compound	symmetry	method	result
tetragonal CuFeO6Te	P42nm	r2SCAN+U shifted to the HSE06 gap	refractive index at 589 nm (across c) 2.88; refractive index at 589 nm (along c) 3.42
Ca2CoReO6	P21/c	r2SCAN+U shifted to the HSE06 gap	refractive index at 589 nm (along b) 1.59; refractive index at 589 nm (nearly perpendicular to the ab plane) 1.68; refractive index at 589 nm (at 7° from a) 2.16